Computed values

PBEsol gives coesite (silica) (under biaxial strain of -4.5% in the (001) plane, other dimensions fixed) an energy relative to the unstrained cell of 35.48 meV/atom and a mean in-plane stress, positive in tension of -12.03 GPa.

PW91 gives tetragonal ordered In0.5Ga0.5Se (space group P4/mmm) (remark: doubtful) a mean Fermi velocity of 7.586 10⁵ m/s.

PBE predicts that a two-dimensional crystal of SbVC2 (remark: without LO-TO splitting) has a top optical phonon of 719 cm-1.

PBEsol gives trigonal calcium zinc phosphide CaZn2P2 (space group P-3m1) (biaxially strained by -1.5% in the (10-10) plane) (remark: without LO-TO splitting) a top optical phonon of 310 cm-1.

LDA predicts that SnSe (space group P63mc) has an energy of formation of -0.2 eV/atom. Experiment gives SnSe (Pnma) a formation enthalpy of -88.7 kJ/mol.

PBE+D3(BJ) gives monoclinic zirconium platinum sulfide ZrPtS4 (space group P2/m) (biaxially strained by +0.8% in the (100) plane) (remark: without LO-TO splitting) a top optical phonon of 338 cm-1.

PBEsol gives hexagonal iron telluride (space group P63/mmc) (Pnma starting geometry) an energy of formation of 0.0 eV/atom.

PBEsol gives cubic intermetallic Ca3Au8 (space group Im-3m) a density of states within about 0.4 eV of the Fermi level of 0.411 states/eV per atom.

PBEsol predicts that monoclinic lanthanum vanadium oxide La2V2O9 (space group C2/m) (using the La2Ta2O9 cell parameters) has a mean distance to the nearest neighbour of 1.931 Å and a mean distance from the V site to its 6 nearest neighbours of 1.969 Å.

WC predicts that monoclinic ordered CdSe0.4Te0.6 (space group Cm) has a mean electron mass of 0.05 m_e.

PBE gives AlB2N3 (space group Cmc21) (at 8 GPa) a volume of 7 Å³/atom.

r2SCAN predicts that VCrB7C (space group Pm) has a computed band gap of 0.0 eV.

MACE-MPA-0 (machine-learned potential) predicts that rhombohedral intermetallic Fe5Co4Ni (space group R-3m) (remark: without LO-TO splitting) has a top optical phonon of 239 cm-1.

PBE+U gives monoclinic barium europium tin sulfide BaEuSnS4 (space group P21/c) an energy of formation of -1.7 eV/atom.

PBEsol predicts that K2S2O4ClF (space group Pm) (-2% uniaxial strain along [100]) has a longest distance from Cl to its first shell of neighbours of 2.551 Å and a mean transverse strain of 0.503 %.

LDA predicts that trigonal intermetallic ZrTaAl2 (space group P3m1) has a computed band gap of 0.0 eV.